DFT results

Task: estimate the r²SCAN+rVV10 result for a parallel-plate capacitor of wurtzite-type Zn0.67Mg0.33O(0001) with both Ir(111) plates grounded (8 cation planes thick, ordered alloy with zigzag chains of the rarer cation, fcc Ir strained to fit the film, abrupt single-domain model, at the interface that the polarization points toward) (remark: not checked against measurements).
Answer: area-normalised count of contacts from film magnesium to electrode iridium 3.7 per nm², smallest interatomic separation between film-side Mg and electrode-side Ir 2.70 Å, average Mg(film)–Ir(electrode) bond length 2.70 Å, area-normalised count of contacts from film zinc to electrode iridium 22.0 per nm², smallest interatomic separation between film-side Zn and electrode-side Ir 2.79 Å and average Zn(film)–Ir(electrode) bond length 2.82 Å